Pd₈Zn₂As (space group Immm, orthorhombic), (001) slab, t_film = 6.6 Å | DFT-r2SCAN | WF 4.9 eV
CaSb₂O₄ (space group C2/m, monoclinic), isolated sheet, 2-layer-thick film | rVV10 | ionization potential (IP) 5.2 eV
Al₆B₂N₂AsP₅ (space group P1, triclinic) | PET-OMat-S (machine-learned potential) | cell volume per atom 16 Å³ per atom
ScGeSb₃Te₇ (space group P3m1, trigonal), neutral missing tellurium atom (site 4 of 7), calculated in a cell of 36 atoms | DFT-r2SCAN | calculated largest gap near EF 0.510 eV | calculated HOMO-LUMO gap 0.510 eV
MgY₃N (space group Pm-3m, cubic), neutral yttrium self-interstitial, 40-site supercell, all Δμ = 0 relative to the elemental phases | optB88-vdW (remark: doubtful: it includes the strain energy of another functional's geometry) | E_f 3.8 eV
BaSrPdAg₃Ga₄ (space group I2₁2₁2₁, orthorhombic) | r²SCAN+SOC (remark: doubtful: it includes the strain energy of another functional's geometry) | ΔHf -0.4 eV per atom
BaCdS₂ (space group Pnma, orthorhombic), (001) slab, t_film = 20.7 Å | DFT (LDA) | calculated minimum direct band gap 1.646 eV
Ca₂Nb₃O₈ (space group C2/m, monoclinic), neutral missing niobium atom (site 2 of 2), calculated in a cell of 26 atoms | r²SCAN+rVV10 (remark: doubtful: a missing or small moment may come from starting with too little spin, or none) | N(E) within ~0.4 eV of EF 0.097 states/eV per atom
NaBaSrO6I (space group F-43m) | DFT-PBEsol | mass density 5.525 g cm⁻³ | lattice parameter along the a axis 8.272 Å | mean nearest-neighbour (NN) distance of barium for a coordination number of 12 2.928 Å | mean nearest-neighbour (NN) distance of strontium for a coordination number of 12 2.928 Å
Ba2SrUO6 (space group R-3), neutral Ba vacancy, 30-atom cell | DFT-r2SCAN | total spin magnetic moment of the cell 2 μB | maximum local spin moment 0.180 μB
Sr6Au9Ag3Al11Cd (space group P2) | r²SCAN+SOC | N(E) within ~0.4 eV of EF 0.449 states/eV per atom
CoPt₅ (space group Cmmm, orthorhombic) | DFT-PBEsol | minimum optical phonon frequency ω_min at the Γ point (imaginary modes negative) 100.4 cm^-1